DFT results

Crystal	Case	Theory	Remark	Infrared intensity (per cell, field normal to the surface) [km/mol]
hydroxylated (101) face of α-cristobalite SiO2 with 4.9 OH nm⁻² present as single silanols	band of the Si-O stretch of OH bonded to Si (mixed with the bend of OH bonded to Si; motion of the slab's own bonds; the highest in wavenumber of 3 such; one mode per cell) at the reacting site after the step O-HfBr3* + H → O-HfBr2* + HBr (earlier: HfBr4 binds at O-H and loses Br as HBr), 1.6 nm² supercell	r²SCAN+rVV10	not checked against measurements; the product may have lower forms	7.5